At the r2SCAN level, a phosphorus dopant on a carbon site paired with a scandium dopant on a silicon site in 4H-SiC (4H structure, charge state +1, defect slightly distorted from C_3v to Cs) shows a mean P–Si distance (defect P to 3 Si neighbours) of 2.142 Å and a total magnetic moment (spin contribution) of 1 Bohr magnetons.